Simulation summary

LiInHf$_{2}$O$_{6}$ (space group Pmm2, No. 25) by PBE0@PBE -> calculated lowest direct bandgap 4.600 eV